N12 predicts that tetragonal LaIr₂Zn₂ in I4/mmm has an incompressibility of 127 GPa.

DFT-r2SCAN predicts that beta-TeO₃ has an incompressibility of 114 GPa.

DFT-PBEsol gives Sc2AlSb in Cmcm an incompressibility of 69 GPa.

DFT-r2SCAN predicts that monoclinic Pb₃CdSSe₃ in Cm has an incompressibility of 52 GPa.